r2SCAN+U predicts that HfTi$_5$O$_6$ (hafnium titanium oxide) (P$\bar{6}$, hexagonal) has a theoretical E$_{gap}$ of 0.00 eV.